First-principles data

We ran PBE on GdMnSi in No. 129 and found that its E_form is -0.55 eV atom⁻¹.

We ran r²SCAN on PaUTi in No. 187 and found that its E_form is -0.02 eV atom⁻¹.

When Pd2BeZn in No. 123 is calculated with r²SCAN, the E_form is -0.58 eV atom⁻¹.

When CsGaI3 in No. 221 is calculated with r2SCAN+rVV10, the E_form is -0.99 eV atom⁻¹.

We ran r2SCAN+rVV10 on BiOsSe in P21/c and found that its E_form is -0.04 eV atom⁻¹.

We ran r²SCAN on TiTaCo4Ge2 in P4/mmm and found that its E_form is -0.36 eV atom⁻¹.

We ran HSE06+D3 on Na3AuO2 in No. 72 and found that its E_form is -1.15 eV atom⁻¹.

We ran r²SCAN on RbSmPb in No. 62 and found that its E_form is -0.40 eV atom⁻¹.

When Fe3Zn in No. 221 is calculated with PBE, the E_form is 0.03 eV atom⁻¹.

When ScCrCoB6 in No. 51 is calculated with PBE, the E_form is -0.56 eV atom⁻¹.

We ran r2SCAN+rVV10 on RbSrCl3 in No. 62 and found that its E_form is -2.66 eV atom⁻¹.

When Pb4O(BO3)(PO4) in No. 14 is calculated with r2SCAN+rVV10, the E_form is -1.93 eV atom⁻¹.

When LiMn(CO3)2 in P-1 is calculated with r2SCAN+U, the E_form is -1.83 eV atom⁻¹.

We ran HSE06 on Na2ZnSe2 in No. 72 and found that its E_form is -1.06 eV atom⁻¹.

We ran HSE06 on LiH2(BH4) in Fdd2 and found that its E_form is -0.22 eV atom⁻¹.

We ran r2SCAN+U on Mg3Mn2VO6 in C2 and found that its E_form is -2.52 eV atom⁻¹.